First-principles data

Crystal & Symmetry & System & Method & Result \\
\hline
hexagonal LaIr$_{3}$B$_{2}$ & No. 191 & barium substituting for lanthanum, 25% Ba & vdW-DF & density of states within about 0.4 eV of the Fermi level 0.322 states/eV per atom \\
tetragonal WMoGe$_{2}$Si$_{2}$ & No. 99 & - & optB88-vdW & density of states within about 0.4 eV of the Fermi level 0.190 states/eV per atom \\
Ti2TaNbMo2Si12 & C2 & - & PBEsol & density of states within about 0.4 eV of the Fermi level 0.329 states/eV per atom; energy of mixing from TiNbMoSi6 and TiTaMoSi6 in the P2 structure -0.091 meV/atom \\
trigonal PtZnSn$_{2}$ & No. 164 & - & PBE & density of states within about 0.4 eV of the Fermi level 0.430 states/eV per atom \\